Calculated properties

With DFT-r2SCAN, we obtain for in-plane Si diffusion at the Ir(111)/TiN(111) coincidence interface (N-terminated TiN) (16:13 coincidence cell, rotation angle 13.9°, TiN strained by 0.8% and 0.8%) (remark: this method missed its lab check; an idealized interface) a Si–V pair migration energy along [1̄01] (Ir sites) of 2.27 eV, a Si–V pair migration energy along [12̄1] (Ir sites) of 2.27 eV, a Si interstitial/interstitialcy migration energy, [1̄01] direction of 1.55 eV and a Si interstitial/interstitialcy migration energy, [12̄1] direction of 1.55 eV.
With HISS, we obtain for Se on C's site in C (Fd-3m) (net spin 1 μB at charge -1 and 0 μB at charge -2, in a metastable form at charge -1) (remark: such values missed their lab check) a free-to-bound emission linewidth at 0 K (hole capture in charge state -2) of 0.21 eV.
With DFT-HSE06, we obtain for a strontium atom occupying a gallium lattice site (Sr_Ga) in wurtzite GaN (charge +1, spin 1, about Cs symmetry, nucleus: N with 4 Ga at 1.92 to 1.96 Å, 2.84 Å from the atom with the most spin, mean of 2 alike) a ¹⁴N principal hyperfine coupling constant (smallest in magnitude) of 0.66 MHz, a ¹⁴N principal hyperfine coupling constant (middle by magnitude) of 0.69 MHz, a ¹⁴N hyperfine A-tensor eigenvalue with the largest absolute value of 5.87 MHz and a core contribution to A_iso(¹⁴N) of -1.69 MHz.
Calculations on the etch step (*Ge)(*Si)(*SiH)Ge(OH) + H2O(g) → (*Ge)(*Si)Ge(OH)2 + *SiH2 (H2O breaking the Ge-Si dimer bond) on (2×1) Si₀.₅Ge₀.₅(100) with one hydrogen atom chemisorbed on each atom of the surface dimers (Ge site, starting neighbours O 1.81 Å, Si 2.40 Å, Si 2.48 Å, Ge 2.45 Å, the 2.48 Å bond breaks, 1.22 nm² surface cell) with r2SCAN+rVV10 (remark: not checked against measurements; one random arrangement of the alloy) yield an adsorption energy E_ads before reaction (negative = exothermic) of -0.50 eV and an E(product) − E(separated reactants) of -0.40 eV.
Calculations on O interstitial at the asymmetric Σ27 (1 4̄ 1)/(1̄1 4̄ 5) grain boundary in fcc Ir (35.4° misorientation) (site ranked 112 of 123 by stability with a machine-learned interatomic potential (1 = most stable), 1.06 solute atoms/nm²) with RPBE (remark: not checked against measurements) yield a solute segregation energy with respect to the most stable solute site in bulk Ir (negative for attraction) of 0.38 eV.
Calculations on a C atom (in C5H5Mg; bonded to H, 2 C and Mg; one of 5 alike) of reacted MgCp2 (split into C5H5Mg (on Pd) and C5H5 (on Pd)) on uncovered (111) face of palladium (coverage 0.95 × 10¹⁴ cm⁻²) with r2SCAN on r2SCAN+rVV10 geometries (remark: other products may be lower) yield a ground-state q_Bader(C) of -0.25 e.
Calculations on the band of the bend of OH bonded to Al and In (one mode per cell) at the reacting site before the step O-H* + O-AlMe2* → (O)2AlMe* + CH4 (earlier: AlMe3 monomer binds at O-H and loses Me as CH4) on OH-terminated amorphous InGaZnO₄ (6.9 OH nm⁻²) (1.2 nm² per periodic cell) with r2SCAN+rVV10 (remark: one small patch, and a learned potential made the glass; noisy force constants) yield a proportion of the band due to the named motion of 68 %.
Calculations on gaseous TaF3Cl2 (name: dichlorotrifluorotantalum) with binary-encounter-Bethe (BEB) theory on Hartree-Fock orbitals with an ωB97M-V threshold (remark: not checked against measurements) yield a Maxwellian electron-impact ionization rate coefficient at T_e = 2 eV of 5.9e-17 m³/s and a Maxwellian electron-impact ionization rate coefficient at T_e = 3 eV of 8.1e-16 m³/s.
Calculations on a complex of a strontium atom occupying a hafnium lattice site and a silicon atom occupying a hafnium lattice site (Sr_Hf–Si_Hf) in monoclinic HfO₂ (P2₁/c) (charge -1, spin 1/2, about C1 symmetry, nucleus: O with 1 Si at 1.73 Å, 1 Hf at 2.26 Å and 1 Sr at 2.61 Å, 2.08 Å from the atom with the most spin) with DFT-HSE06 (remark: this charge is never the stable one) yield a p-orbital spin population in the atom's PAW sphere of 0.395 electrons.
Calculations on gaseous GaMe3(thf) (name: trimethyl(tetrahydrofuran)gallium) with ωB97M-V//ωB97X-D3(BJ) (remark: not checked against measurements) yield an ionization energy without geometry relaxation of 8.75 eV and an adiabatic ionisation potential (AIP) of 7.61 eV.
Calculations on a sulfur atom occupying a phosphorus lattice site (S_P) in ordered In₀.₂₅Al₀.₇₅P (P4̄3m) (chemically ordered alloy) with DD-RSH-CAM + a hydrogenic model with r2SCAN's band mass (remark: this method missed its lab check) yield a transition level ε(0/+1) measured from the VBM of 2.47 eV and a donor ionization energy (0/+1) of 0.08 eV.
With ωB97M-V//ωB97X-D3(BJ), we obtain for the gas-phase protolysis TaH3Cp2 + HCl → TaH3CpCl + CpH (remark: this method missed its lab check on transition metals' reaction enthalpies) a molar reaction enthalpy Δ_rH at T = 298 K of 67.8 kJ mol⁻¹, a reaction Gibbs free energy (T = 100 °C, p = 1 bar) of 46.4 kJ mol⁻¹, a reaction Gibbs free energy (T = 200 °C, p = 1 bar) of 40.8 kJ mol⁻¹, a reaction Gibbs free energy (T = 300 °C, p = 1 bar) of 35.4 kJ mol⁻¹ and a reaction Gibbs free energy (T = 400 °C, p = 1 bar) of 30.1 kJ mol⁻¹.
With transition-state theory with Eckart tunneling on PBE0-D3(BJ)//ωB97X-D3(BJ), we obtain for the metathesis reaction BBr₃ + Al(C₂H₅)₃ → BBr₂CH₂CH₃ + Al(C₂H₅)₂Br in the gas phase (remark: not checked against measurements; overstated, as the saddle lies below the reactants) a log₁₀[k_∞(100 °C)/(cm³ molec⁻¹ s⁻¹)] of -15.1, a log₁₀[k_∞(200 °C)/(cm³ molec⁻¹ s⁻¹)] of -15.2, a log₁₀[k_∞(300 °C)/(cm³ molec⁻¹ s⁻¹)] of -15.3 and a log₁₀[k_∞(400 °C)/(cm³ molec⁻¹ s⁻¹)] of -15.3.
With HSE06 on r2SCAN+rVV10 geometries, we obtain for the antipolar Pbca phase of HfO₂ with 6.25% cation-site Y and 3.12% anion-site H substitution (stress-free, Hf₃₀Y₂O₆₂H₂ SQS supercell, one configuration) (remark: not checked against measurements) a top of the occupied states relative to that of the polar Pca2_1 phase, anion-aligned of -0.09 eV and a ΔE_C relative to the polar Pca21 phase (aligned at the anions) of -0.16 eV.
Calculations on a C atom (in C12H9Co2O6; bonded to O and Co; C-O 1.14 Å, C-Co 1.77 Å; one of 3 alike) of reacted dicobalt hexacarbonyl tert-butylacetylene (split into C12H9Co2O6 (on N and Si) and H (on N)) on clean β-Si₃N₄(0001) slab (coverage 0.67 × 10¹⁴ cm⁻²) with r2SCAN on r2SCAN+rVV10 geometries (remark: the surface is metastable, as it has a lower form; other products may be lower; less sure, as electrons probably drifted into a level that the hole pulls down) yield a Bader charge on C in the core-hole state, including the charge of the hole of 0.42 e and a gain in QTAIM electron population of the adsorbate due to the core hole (exaggerates the charge transfer) of 0.27.
Calculations on an N atom (bonded to N) of intact adsorbed N2 on bare Co(0001) (coverage 1.19 per nm²) with r2SCAN+rVV10 yield a d(N–N) of 1.11 Å and a height above the topmost non-hydrogen atom of the adsorbate-free surface of 3.2 Å.